Simulation summary

Compound  Case  Theory  Bader charge of the Al atom [e]  sum of the Bader charges of the ligands [e]  Outward shift of the Al atom [Å]  Minimum Al-surface bond length [Å]  Number of surface atoms still bonded to the Al atom
fluorinated α-Al2O3(0001), with 15.3 F per nm²  top Al atom (originally bonded to 3 O and 3 F) carrying 1 en (en = ethylenediamine), 1.37 nm² cell  r2SCAN+rVV10  2.60  0.12  1.58  1.70  3